Simulation summary

When a Zn atom (bonded to 4 O; 3.12 Å from the defect) at interstitial H (charge -1; as a hydroxyl; nearest metals Zn at 2.5 Å, Ga at 2.7 Å, Zn at 2.7 Å, In at 2.8 Å and Zn at 2.8 Å) in amorphous InGaZnO4 is calculated with r2SCAN meta-GGA (remark: not checked against measurements; a learned potential made the glass; metals trap two of the electrons, and in HSE06 such forms are almost never as stable as charge +1; includes a lasting rearrangement of the glass; without the cell's charged background, about 0.2 eV higher per unit of positive charge; with the core hole its sign may differ), the initial-state ΔBE(Zn 1s) vs. the Zn mean in the defect-free film is 0.69 eV and the defect-induced initial-state shift in the Zn 1s binding energy of the same atom is 0.31 eV.